Computed values

When grain boundary diffusion of H in bcc Mo along the Σ5(310)[001] symmetric tilt boundary is calculated with RPBE (remark: the same calculation in r2SCAN missed its lab check), the Em of interstitial H along [001] is 0.39 eV and the Em of interstitial H along [1-30] is 0.42 eV.